When an In atom (with a share of the trapped electrons; neighbours O at 2.09, 2.11, 2.22 and 2.33 Å; nearest metal In at 2.86 Å; 2.14 Å from the defect) at an O vacancy (charge 0; the missing O was bonded to 3 In; nearest metals In at 1.9 Å, In at 2.1 Å, In at 2.4 Å, Ga at 3.3 Å and Ga at 3.6 Å) in low-density amorphous structure of InGaZnO₄ at 4.75 grams per cubic centimetre is calculated with r2SCAN (remark: such values missed their lab check, which had only other elements; a learned potential made the glass; the sign means little, as η is near 1), the quadrupole coupling C_Q of ¹¹⁵In is -293 MHz and the field-gradient asymmetry η is 0.99.